* surface reaction CHCHO_ads → HCO_ads + CH_ads over Mo(321): harmonic transition-state theory on rev-vdW-DF2 (remark: this method missed its lab check on barriers) log₁₀ of the forward rate constant k$_f$ (s⁻¹) at 200 °C 4.1, log₁₀ of the forward rate constant k$_f$ (s⁻¹) at 300 °C 5.7, log₁₀ of the forward rate constant k$_f$ (s⁻¹) at 400 °C 6.8, base-10 logarithm of the per-site reverse rate constant in s⁻¹ at 300 °C and unit coverages 3.7
* the reaction cyclo[C(CHCH2)CHCHCHCH]* + O* → cyclo[C(CHCH)CHCHCHCH]* + OH* on Ru(10-11): harmonic transition-state theory on RPBE//rev-vdW-DF2 common logarithm of the rate constant of the forward reaction in s⁻¹ per site, at 200 °C and unit coverages -1.1, common logarithm of the rate constant of the forward reaction in s⁻¹ per site, at 300 °C and unit coverages 1.4, common logarithm of the rate constant of the forward reaction in s⁻¹ per site, at 400 °C and unit coverages 3.1, base-10 logarithm of the per-site reverse rate constant in s⁻¹ at 300 °C and unit coverages 4.3
* elementary step CH$_3$NH$_2$* → CH$_3$NH* + H* at the Al/Sc-terminated (111) surface of Al$_3$Sc: harmonic transition-state theory on optB88-vdW//rev-vdW-DF2 (remark: the same calculation in rev-vdW-DF2 missed its lab check on barriers) log₁₀ of the forward rate constant k$_f$ (s⁻¹) at 200 °C 3.1, log₁₀ of the forward rate constant k$_f$ (s⁻¹) at 300 °C 4.9, log₁₀ of the forward rate constant k$_f$ (s⁻¹) at 400 °C 6.2, base-10 logarithm of the per-site reverse rate constant in s⁻¹ at 300 °C and unit coverages 1.0, log10 γ at 300 °C, γ = reaction probability per gas-surface collision -1.5
* bond scission of adsorbed SiH$_2$F$_2$ that gives SiH$_2$F* and F* on iridium (211): harmonic transition-state theory on RPBE//rev-vdW-DF2 (remark: it probably has a faster way to split; the reactant is unbound in this method, so this means little) log₁₀ of the forward rate constant k$_f$ (s⁻¹) at 200 °C 3.6, log₁₀ of the forward rate constant k$_f$ (s⁻¹) at 300 °C 5.0, log₁₀ of the forward rate constant k$_f$ (s⁻¹) at 400 °C 6.0
* splitting of CH$_3$NCH* into CH$_3$N* and CH* on the CoSi$_2$(111) surface with silicon as the outermost layer: harmonic transition-state theory on optB88-vdW//rev-vdW-DF2 (remark: the same calculation in rev-vdW-DF2 missed its lab check on barriers) log₁₀ of the forward rate constant k$_f$ (s⁻¹) at 200 °C -1.9, log₁₀ of the forward rate constant k$_f$ (s⁻¹) at 300 °C 0.7, log₁₀ of the forward rate constant k$_f$ (s⁻¹) at 400 °C 2.5, base-10 logarithm of the per-site reverse rate constant in s⁻¹ at 300 °C and unit coverages 9.7
* reaction Ti(CH3CH(CH3)O)2* + H* → Ti(CH3CH(CH3)O)* + CH3CH(CH3)OH* on Al-terminated γ-TiAl(110): harmonic transition-state theory on optB88-vdW//rev-vdW-DF2 (remark: the same calculation in rev-vdW-DF2 missed its lab check on barriers; the saddle is only one stage's, and another may be higher; DFT didn't follow the whole path) common logarithm of the rate constant of the forward reaction in s⁻¹ per site, at 200 °C and unit coverages -13.3, common logarithm of the rate constant of the forward reaction in s⁻¹ per site, at 300 °C and unit coverages -8.6, common logarithm of the rate constant of the forward reaction in s⁻¹ per site, at 400 °C and unit coverages -5.2, base-10 logarithm of the per-site reverse rate constant in s⁻¹ at 300 °C and unit coverages 10.0
* reaction Ni(CH2CHCH2)(Cp)* → Ni(Cp)* + CH2CHCH2* on Ni/Si-terminated NiSi(111): harmonic transition-state theory on r2SCAN+rVV10//rev-vdW-DF2 (remark: the same calculation in rev-vdW-DF2 missed its lab check on barriers) log₁₀ of the forward rate constant k$_f$ (s⁻¹) at 200 °C 8.6, log₁₀ of the forward rate constant k$_f$ (s⁻¹) at 300 °C 9.5, log₁₀ of the forward rate constant k$_f$ (s⁻¹) at 400 °C 10.2, base-10 logarithm of the per-site reverse rate constant in s⁻¹ at 300 °C and unit coverages -15.5, log10 γ at 300 °C, γ = reaction probability per gas-surface collision 0.0
* bond scission of adsorbed HCN that gives CN* and H* on rhodium (111): harmonic transition-state theory on optB88-vdW//rev-vdW-DF2 (remark: the same calculation in rev-vdW-DF2 missed its lab check on barriers) log₁₀ of the forward rate constant k$_f$ (s⁻¹) at 200 °C 5.6, log₁₀ of the forward rate constant k$_f$ (s⁻¹) at 300 °C 7.1, log₁₀ of the forward rate constant k$_f$ (s⁻¹) at 400 °C 8.2, base-10 logarithm of the per-site reverse rate constant in s⁻¹ at 300 °C and unit coverages 5.9, log10 γ at 300 °C, γ = reaction probability per gas-surface collision 0.0
* HfSi(210) surface reaction CH$_2$C* → CHC* + H* (Si-terminated slab, cell edges b < c < a): harmonic transition-state theory on rev-vdW-DF2 (remark: this method missed its lab check on barriers) log₁₀ of the forward rate constant k$_f$ (s⁻¹) at 200 °C 3.3, log₁₀ of the forward rate constant k$_f$ (s⁻¹) at 300 °C 5.0, log₁₀ of the forward rate constant k$_f$ (s⁻¹) at 400 °C 6.2, base-10 logarithm of the per-site reverse rate constant in s⁻¹ at 300 °C and unit coverages 9.0
* surface reaction SiClCH3(a) → CH3(a) + SiCl(a) on Si-terminated MnP-structured RhSi(011) (axes b < a < c): harmonic transition-state theory on optB88-vdW//rev-vdW-DF2 (remark: the same calculation in rev-vdW-DF2 missed its lab check on barriers) log₁₀ of the forward rate constant k$_f$ (s⁻¹) at 200 °C 2.7, log₁₀ of the forward rate constant k$_f$ (s⁻¹) at 300 °C 4.6, log₁₀ of the forward rate constant k$_f$ (s⁻¹) at 400 °C 5.8, base-10 logarithm of the per-site reverse rate constant in s⁻¹ at 300 °C and unit coverages 4.8
* the reaction CHNH* → CNH* + H* on Hf/N-terminated HfN(100): harmonic transition-state theory on r2SCAN+rVV10//rev-vdW-DF2 (remark: the same calculation in rev-vdW-DF2 missed its lab check on barriers; the program warned about an electronic state) log₁₀ of the forward rate constant k$_f$ (s⁻¹) at 200 °C 3.4, log₁₀ of the forward rate constant k$_f$ (s⁻¹) at 300 °C 5.1, log₁₀ of the forward rate constant k$_f$ (s⁻¹) at 400 °C 6.3, base-10 logarithm of the per-site reverse rate constant in s⁻¹ at 300 °C and unit coverages 6.5
* N-N bond scission in adsorbed N$_2$ to give 2 N* on Cu(111): harmonic transition-state theory on r2SCAN+rVV10//rev-vdW-DF2 (remark: the same calculation in rev-vdW-DF2 missed its lab check on barriers) log₁₀ of the forward rate constant k$_f$ (s⁻¹) at 200 °C -28.8, log₁₀ of the forward rate constant k$_f$ (s⁻¹) at 300 °C -22.2, log₁₀ of the forward rate constant k$_f$ (s⁻¹) at 400 °C -17.5, base-10 logarithm of the per-site reverse rate constant in s⁻¹ at 300 °C and unit coverages 1.8, log10 γ at 300 °C, γ = reaction probability per gas-surface collision -34.4
* the reaction Ir(acac)* → Ir* + acac* on Si-terminated IrSi(011) (axes b < a < c), acac: acetylacetonate: harmonic transition-state theory on rev-vdW-DF2 (remark: this method missed its lab check on barriers; the barrier may be too low, as DFT didn't follow the whole path) log₁₀ of the forward rate constant k$_f$ (s⁻¹) at 200 °C 3.9, log₁₀ of the forward rate constant k$_f$ (s⁻¹) at 300 °C 5.4, log₁₀ of the forward rate constant k$_f$ (s⁻¹) at 400 °C 6.5, base-10 logarithm of the per-site reverse rate constant in s⁻¹ at 300 °C and unit coverages 8.3
* the reaction CH2NH2* → CH2* + NH2* on N-terminated ε-TaN(10-11): harmonic transition-state theory on rev-vdW-DF2 (remark: this method missed its lab check on barriers) log₁₀ of the forward rate constant k$_f$ (s⁻¹) at 200 °C 3.6, log₁₀ of the forward rate constant k$_f$ (s⁻¹) at 300 °C 5.4, log₁₀ of the forward rate constant k$_f$ (s⁻¹) at 400 °C 6.6, base-10 logarithm of the per-site reverse rate constant in s⁻¹ at 300 °C and unit coverages -7.5
* reaction CH3* → CH2* + H* on Al-terminated θ-CuAl2(001) precovered with 4.1 CH3 per nm², lateral cell area: 1.46 nm²: harmonic transition-state theory on optB88-vdW//rev-vdW-DF2 (remark: the same calculation in rev-vdW-DF2 missed its lab check on clean surfaces' barriers; the surface itself rearranges) log₁₀ of the forward rate constant k$_f$ (s⁻¹) at 200 °C -2.1, log₁₀ of the forward rate constant k$_f$ (s⁻¹) at 300 °C 0.5, log₁₀ of the forward rate constant k$_f$ (s⁻¹) at 400 °C 2.3, base-10 logarithm of the per-site reverse rate constant in s⁻¹ at 300 °C and unit coverages -1.5
* the reaction MoF2* + H* → MoF* + HF* on Mo/N-terminated β-Mo2N(001): harmonic transition-state theory on RPBE//rev-vdW-DF2 common logarithm of the rate constant of the forward reaction in s⁻¹ per site, at 200 °C and unit coverages -2.9, common logarithm of the rate constant of the forward reaction in s⁻¹ per site, at 300 °C and unit coverages 0.1, common logarithm of the rate constant of the forward reaction in s⁻¹ per site, at 400 °C and unit coverages 2.3, base-10 logarithm of the per-site reverse rate constant in s⁻¹ at 300 °C and unit coverages 11.0